First-principles data

Formula; Case; Method; Mean Te–host bond length ⟨d⟩ at a site in the outermost atomic layer [angstrom]; Average Te–host bond length for Te in the second atomic layer [angstrom]; Mean length of the Te atom's bonds to the host (in the third atomic layer (between the dimer rows)) [Å]; Mean length of the Te atom's bonds to the host (in the fourth atomic layer (between the dimer rows)) [Å]; Mean length of the Te atom's bonds to the host (in the fourth atomic layer (under a dimer row)) [Å]; Mean bond length ⟨d(Te–host)⟩ for Te at a site in the 6th atomic layer [angstrom]
H-covered Si(001)-2×1; neutral Te atom on Si's site, 2.36 nm² cell; r2SCAN+rVV10; 2.70; 2.71; 2.71; 2.72; 2.65; 2.68